DFT results

| crystal | symmetry | system | theory | remark | result |
|---|---|---|---|---|---|
| CaCuTeF | P4/nmm | +1.5% biaxial strain in the (001) plane | PBEsol+SOC | - | energy relative to the unstrained cell 2.341 meV/atom; mean in-plane stress, positive in tension 1.344 GPa |
| GeSi2 | I4_1/amd | pressure: 1.5 GPa | DFT-PBEsol | without LO-TO splitting | top optical phonon 492 cm-1 |
| Mo3Cr5 | P4/mmm | - | DFT-PBEsol | - | calculated band gap 0.00 eV |
| Ba2Y2AgAuSe2Te4 | Amm2 | - | vdW-DF3-opt1 | - | volume 29.1 Å³/atom |
| CdPbSe2 | P4/mmm | - | DFT (r2SCAN) | - | volume 26.3 Å³/atom |
| MoTa2W3 | P4/mmm | - | AM05 | - | density of states within about 0.2 eV of the Fermi level 0.425 states/eV per atom |
| MgTi2Cu3 | P4/mmm | lattice fixed to that of MgTi2Pd3 | DFT (LDA) | - | density of states within about 0.2 eV of the Fermi level 1.160 states/eV per atom; largest spin moment on one atom 0.000 μB |
| Ti2CuAg3 | P-6m2 | under biaxial strain of -0.75% in the (11-20) plane | hybrid DFT (HSE06) | - | density of states within about 0.2 eV of the Fermi level 0.574 states/eV per atom; energy relative to the unstrained cell 1.245 meV/atom; mean in-plane stress, positive in tension -1.774 GPa |
| hexagonal Ni3In | - | under biaxial strain of +3% in the (11-20) plane | vdW-DF | - | density of states within about 0.2 eV of the Fermi level 1.470 states/eV per atom; largest spin moment on one atom 0.001 μB |
| NbVO5 | Pmn2_1 | under biaxial strain of +0.8% in the (001) plane | vdW-DF3-opt1 | - | energy relative to the unstrained cell 0.839 meV/atom; mean in-plane stress, positive in tension 1.434 GPa |
| Zr4O | Pm-3m | - | DFT (r2SCAN) | - | lattice constant a 4.552 Å; density 6.707 g/cm³; mean distance to the nearest neighbour 2.464 Å |
| Ba4Zn2Sb3P | Cm | on the lattice of Ba4Zn2As3P | EV93 | - | calculated band gap 0.54 eV |
| Ca4SOF4 | C2/m | - | HISS | - | calculated band gap 6.08 eV |
| GaCl2Br | C2/m | - | r²SCAN+D3(BJ) | without LO-TO splitting | top optical phonon 432 cm-1 |
| RhPtAl2 | Fm-3m | - | hybrid DFT (HSE06) | - | calculated band gap 0.00 eV |
| Mg4ScAg | P4/mmm | - | hybrid DFT (HSE06) | - | volume 21.4 Å³/atom |